Simulation summary

PaTe (Cmcm)
functional: vdW-DF-cx
volume: 26.2 Å3/atom

BaCa2Sn3Te3O18 (P312, trigonal), temperature: 300
functional: Boltzmann equation in PET-MAD, on a structure that the potential relaxed and DFT didn't
ratio of coherences' conductivity κ_C to total lattice thermal conductivity at room temperature (Boltzmann equation, machine-learned force field): 3.82 %
four-phonon scattering rate normalized to the total rate for heat-carrying phonons at room temperature (BTE with MLP force constants): 3.7 %
MFP below which phonons contribute 50% of κ_lat at room temperature (ML potential, BTE): 36.3 nm
lattice contribution to the a-axis thermal conductivity at room temperature (MLFF + BTE): 8.19 W m-1 K-1
MLIP-BTE κ_l ∥ b at room temperature: 8.19 W m-1 K-1
phonon thermal conductivity along the c axis at room temperature from the BTE with an ML potential: 2.30 W m-1 K-1

Mg2PtHg (Fm-3m, cubic), (100) slab
functional: DFT-r2SCAN
electron work function: 3.58 eV

Cs7Tl6In5 (R3c, rhombohedral)
functional: DFT-HSE06
calculated E_gap: 0.69 eV

WN2 (Fd-3m, cubic), (100) slab
functional: DFT-r2SCAN
surface energy: 1.10 J/m^2

Pb2TiO4 (P42/mbc)
functional: DD-r²SCANH with spin-orbit coupling
calculated E_gap: 3.04 eV

WSeS (P-3m1, trigonal)
functional: full matrix elements in PBEsol, on HSE06's bands
hole mobility μ_h (full matrix elements): 360 cm2/V·s

LiRu7N (Amm2, orthorhombic)
functional: DFT-r2SCAN
ΔH_f: -0.05 eV atom⁻¹